encounter complex in the gas-phase protolytic reaction of SiBr(OH)3 with H2O yielding Si(OH)4 and HBr, singlet by ωB97X-D3(BJ) -> entropy at 298 K and 1 bar relative to the separated reactants -124.7 J/(mol K), total Hirshfeld charge on the first reactant's atoms -0.06 e
the reactant complex of the gas-phase protolysis Ti(N(CH3)2)3Cp + HCOOH → Ti(N(CH3)2)3(HCOO) + CpH, singlet by ωB97X-D3(BJ) -> entropy at 298 K and 1 bar relative to the separated reactants -182.8 J/(mol K), N-H distance (additional bond between the two reactants) 1.57 Å, N-H Mayer bond order (additional bond between the two reactants) 0.18, total Hirshfeld charge on the first reactant's atoms 0.15 e
pre-reaction complex of the gas-phase silylation CuI + SiHCl3 → Cu(SiCl3) + HI, singlet by ωB97X-D3(BJ) -> entropy at 298 K and 1 bar relative to the separated reactants -131.6 J/(mol K), Cu-Cl distance (additional bond between the two reactants) 2.25 Å, Cu-Cl Mayer bond order (additional bond between the two reactants) 0.46, total Hirshfeld charge on the first reactant's atoms -0.18 e
intermediate in the gas-phase ligand-exchange reaction Co(CH2CHCH2)(CO)3 + SiCl4 → CoCl(CO)3 + SiCl3CH2CHCH2, singlet, whose only reacting bonds are the old Co-C and the new Co-Cl by ωB97X-D3(BJ) -> entropy at 298 K and 1 bar relative to the separated reactants -160.1 J/(mol K), Co-Si distance (additional bond between the two reactants) 2.24 Å, Co-Si Mayer bond order (additional bond between the two reactants) 0.81, total Hirshfeld charge on the first reactant's atoms 0.29 e
the reactant complex of the gas-phase ligand exchange PtH(CH3)2Cp + AlH3 → PtH2(CH3)Cp + AlH2(CH3), singlet by ωB97X-D3(BJ) -> entropy at 298 K and 1 bar relative to the separated reactants -155.8 J/(mol K), Pt-Al distance (additional bond between the two reactants) 2.79 Å, Pt-Al Mayer bond order (additional bond between the two reactants) 0.30, H-Al distance (additional bond between the two reactants) 2.03 Å, H-Al Mayer bond order (additional bond between the two reactants) 0.18, total Hirshfeld charge on the first reactant's atoms 0.34 e
reactant complex of the gas-phase abstraction Ru(chd)(CO)3 + F → Ru(cyclo[CH2CHCHCHCHCH])(CO)3 + HF, doublet; chd: 1,3-cyclohexadiene by ωB97X-D3(BJ) -> entropy at 298 K and 1 bar relative to the separated reactants -97.2 J/(mol K), Ru-F distance (additional bond between the two reactants) 1.99 Å, Ru-F Mayer bond order (additional bond between the two reactants) 0.65, total Hirshfeld charge on the first reactant's atoms 0.37 e, net spin population on the first reactant's atoms 0.97
the reactant complex of the gas-phase ligand exchange Sn(CH3)2Cl2 + Al(CH3)3 → Sn(CH3)3Cl + Al(CH3)2Cl, singlet by ωB97X-D3(BJ) -> entropy at 298 K and 1 bar relative to the separated reactants -170.9 J/(mol K), total Hirshfeld charge on the first reactant's atoms 0.23 e
gas-phase HfH3I···SiH4 adduct formed prior to ligand exchange to HfH4 and SiH3I, singlet by ωB97X-D3(BJ) -> entropy at 298 K and 1 bar relative to the separated reactants -128.6 J/(mol K), Hf-Si distance (additional bond between the two reactants) 2.82 Å, Hf-Si Mayer bond order (additional bond between the two reactants) 0.40, Hf-H distance (additional bond between the two reactants) 2.24 Å, Hf-H Mayer bond order (additional bond between the two reactants) 0.16, total Hirshfeld charge on the first reactant's atoms -0.18 e